DFT results

formula & symmetry & case & functional & average volume per atom [Å³ per atom] \\
\hline
monoclinic Hf2WTiO8 & C2/m & under biaxial strain of -0.8% in the (010) plane & DFT-PBE & 12 \\
orthorhombic ordered SnS0.5Se0.5 & Pmn21 & P = 6 GPa & rVV10 & 24 \\